With vdW-DF-cx, we obtain for ordered In0.8Al0.2P (R3m) (uniaxial strain ∥ [0001]: -1%) a hole mass (harmonic mean over directions) of 0.197 m_e.

Calculations on Sr2TiSnO6 (P4mm) (+2.25% (001) biaxial strain) with DFT (LDA) (remark: doubtful) yield a hole mass (harmonic mean over directions) of 1.103 m_e.

With DFT-PBEsol, we obtain for CdSnO3 (cadmium metastannate) (R32) (remark: doubtful) a hole mass (harmonic mean over directions) of 1.609 m_e.

With rev-vdW-DF2, we obtain for NaLaHf2O6 (I-42m) a hole mass (harmonic mean over directions) of 1.233 m_e.